HSE predicts that the (110) facet of RhAg₃Zn₄ (No. 123) (t_film = 6.5 Å) (remark: doubtful: it includes the strain energy of another functional's geometry) has a surface energy of 1.09 J/m2.
PET-OMat-S (machine-learned potential) predicts that the (10-11) facet of Pt₂AuSn₄ (No. 166) (t_film = 11.3 Å) has a surface energy of 0.59 J/m2.
r²SCAN predicts that the (010) surface of K2PbSn2Se4 (C2/m) (6.2 Å film) has a surface energy of 0.35 J/m2.
vdW-DF-C09 gives the (110) facet of Fe₂Pt₃Ni (No. 123) (t_film = 7.6 Å) (remark: doubtful: it includes the strain energy of another functional's geometry) a surface energy of 2.91 J/m2.
r²SCAN predicts that the (110) facet of Ru₂Co₃ (No. 71) (t_film = 8.4 Å) has a surface energy of 2.30 J/m2.
HSE gives the (110) facet of TaFe₄Al₃ (No. 123) (t_film = 4.1 Å) (remark: doubtful: it includes the strain energy of another functional's geometry) a surface energy of 1.31 J/m2.
MACE-MPA-0 (machine-learned potential) gives the (001) facet of Y₃Se₂S₂ (No. 12) (t_film = 6.8 Å) a surface energy of 0.47 J/m2.
GGA-PBEsol gives the (110) facet of Ir₃Co₄Pt (No. 99) (t_film = 3.7 Å) a surface energy of 2.91 J/m2.
HSE gives the (010) surface of Ti2HfMoC4 (C2/m) (6.2 Å film) (remark: doubtful: it includes the strain energy of another functional's geometry) a surface energy of 3.33 J/m2.
MACE-MPA-0 (machine-learned potential) predicts that the (110) facet of Mg₈Pt₂Ni (No. 12) (t_film = 4.3 Å) has a surface energy of 0.88 J/m2.
GGA-PBEsol predicts that the (110) surface of AgInBi (F-43m) (7.2 Å film) has a surface energy of 0.50 J/m2.
r²SCAN+D3(BJ) gives the (010) facet of Zr₂Ru₃PdSi₃ (No. 38) (t_film = 16.3 Å) a surface energy of 2.80 J/m2.